Calculated properties

Compound & Symmetry & System & Functional & Remark & Result \\
\hline
orthorhombic lanthanum orthotantalate & - & - & GGA-PBEsol & - & formation energy -3.33 eV per atom \\
Cs$_{3}$Au$_{2}$Br & #123 & (110) surface, 8.9 Å thick layer & r²SCAN+D3(BJ) & doubtful: it includes the strain energy of another functional's geometry & surface energy 0.24 J/m² \\
SrMgPt2Zn & I-4m2 & - & PET-MAD-S 1.6 (machine-learned potential) & - & bulk modulus 81 GPa \\
Ta$_{2}$Nb$_{9}$ & #12 & - & LDA & - & volume 17.2 Å³ per atom \\
Zr$_{4}$Ti$_{2}$NbBi & #38 & - & HSE & - & transverse speed of sound in a polycrystal 2.152 km/s; elastic Debye temperature 260.8 K \\
Hf$_{2}$NbGa & #123 & (110) surface, 9.7 Å thick layer & r²SCAN & - & work function 4.38 eV \\
SrAl & #12 & - & WC & - & volume 34.9 Å³ per atom \\
RhSi$_{2}$ & #64 & neutral native silicon interstitial (Si$_\text{i}$), 48-atom supercell, Si-rich conditions & r²SCAN+D3(BJ) & doubtful & formation energy 2.09 eV \\